Simulation summary

intermetallic Y2Pt4InGa (space group P-3m1)
functional: DFT (r2SCAN)
lattice constant a: 4.446 Å
lattice constant c: 9.096 Å
density: 12.19 g/cm³
mean distance to the nearest neighbour: 2.755 Å
shortest distance between two atoms: 2.671 Å